the gas-phase ligand exchange Pt(CH3)3Cp + AlCl3 → Pt(CH3)3Cl + AlCpCl2; ωB97X-D3(BJ); ΔS of reaction at 1 bar and 298 K 29.4 J/(mol K); ZPE correction to ΔH<sub>rxn</sub> -1.0 kJ mol⁻¹
gas-phase formation of Mo(CH<sub>3</sub>O)<sub>2</sub>Cl<sub>2</sub> and HCl from Mo(CH<sub>3</sub>O)Cl<sub>3</sub> and CH<sub>3</sub>OH by protonolysis; ωB97X-D3(BJ); ΔS of reaction at 1 bar and 298 K -22.5 J/(mol K); ZPE correction to ΔH<sub>rxn</sub> -9.8 kJ mol⁻¹
gas-phase silylation SiH(N(CH3)2)3 + Si2H6 → CH3N(CH3)SiH(SiH3)N(CH3)CH3 + SiH3N(CH3)2; ωB97X-D3(BJ); ΔS of reaction at 1 bar and 298 K 36.6 J/(mol K); ZPE correction to ΔH<sub>rxn</sub> 0.8 kJ mol⁻¹
the gas-phase oxidative addition IrH(PF3)3 + HCl → IrH2Cl(PF3)3; ωB97X-D3(BJ); ΔS of reaction at 1 bar and 298 K -153.5 J/(mol K); ZPE correction to ΔH<sub>rxn</sub> 11.7 kJ mol⁻¹